{"compound": "TiNbBi2", "space_group": "P4mm, no. 99", "method": "phonons alone in PBEsol, at 300 K, with spin-orbit coupling", "intrinsic (phonon-limited) resistivity ρe-ph at room temperature with spin-orbit coupling (SOC) [μΩ cm]": 21.84, "electronic mean free path ℓ at room temperature with spin–orbit interaction [nm]": 11.8}
{"compound": "BaZnSnAs", "space_group": "I4/mmm, no. 139", "method": "phonons alone in PBEsol, at 300 K, with spin-orbit coupling", "intrinsic (phonon-limited) resistivity ρe-ph at room temperature with spin-orbit coupling (SOC) [μΩ cm]": 36.04, "electronic mean free path ℓ at room temperature with spin–orbit interaction [nm]": 6.5}
{"compound": "Ta2NbRe2", "space_group": "I4/mmm, no. 139", "method": "phonons alone in PBEsol, at 300 K, with spin-orbit coupling", "intrinsic (phonon-limited) resistivity ρe-ph at room temperature with spin-orbit coupling (SOC) [μΩ cm]": 5.10, "electronic mean free path ℓ at room temperature with spin–orbit interaction [nm]": 32.2}
{"compound": "Na2TaWO6", "space_group": "R-3, no. 148", "method": "phonons alone in PBEsol, at 300 K, with spin-orbit coupling", "intrinsic (phonon-limited) resistivity ρe-ph at room temperature with spin-orbit coupling (SOC) [μΩ cm]": 12.72, "electronic mean free path ℓ at room temperature with spin–orbit interaction [nm]": 16.7}